First-principles data

## MnP-type PdGe in Pnma, (011) surface
r2SCAN meta-GGA results
ΔE_ads of undissociated H2S at the r²SCAN level: -0.28 eV

## MnNiSn in Cmcm, (001) surface
r2SCAN meta-GGA results
ΔE_ads of undissociated H2S at the r²SCAN level: -0.61 eV

## tetragonal ZrNi3P3(001) surface in I4/mmm
r2SCAN meta-GGA results
ΔE_ads of undissociated H2S at the r²SCAN level: -0.15 eV

## L12 CoNi3 in Pm-3m, (111) surface
r2SCAN meta-GGA results
ΔE_ads of undissociated H2S at the r²SCAN level: -0.53 eV

## hexagonal CoNi2(0001) surface in P63/mmc
r2SCAN meta-GGA results
ΔE_ads of undissociated H2S at the r²SCAN level: -0.48 eV

## tetragonal PtHg2(100) surface in P4/mmm
r2SCAN meta-GGA results
ΔE_ads of undissociated H2S at the r²SCAN level: -0.26 eV

## tetragonal YNiP2(103) surface in I-4m2
r2SCAN meta-GGA results
ΔE_ads of undissociated H2S at the r²SCAN level: -0.65 eV

## orthorhombic NbPd3Te(001) surface in Pmmm
r2SCAN meta-GGA results
ΔE_ads of undissociated H2S at the r²SCAN level: -0.11 eV